DFT results

With HSE, we obtain for VRu (P4/nmm, #129) a DOS within ~0.2 eV of EF of 0.568 states/eV per atom and an average band velocity magnitude at EF of 5.094 10⁵ m/s.

Calculations on NiPd₃O₄ (Fmmm, #69) with r²SCAN yield a bulk modulus K of 188 GPa.